First-principles data

crystal	space group	theory	energy of mixing from CsMg2Hg2As3 and RbMg2Hg2As3 in the Pmmm structure [meV/atom]
As$_6$CsHg$_4$Mg$_4$Rb	Fmmm, no. 69	hybrid DFT (HSE06)	0.738